Computed values

With PET-MAD-S 1.6 (machine-learned potential), we obtain for cubic SiGe₂N₄ [Fd3̄m, no. 227] a ΔE_mix vs. Fd3̄m Ge₃N₄ and Fd3̄m Si₃N₄ of 65.16 meV per atom.